Simulation summary

At the r2SCAN+rVV10 level, BaPtAuBiSb (P2_1/m) shows a permittivity at 633 nm (ε1) of -2.1 and a permittivity at 633 nm (ε2) of 12.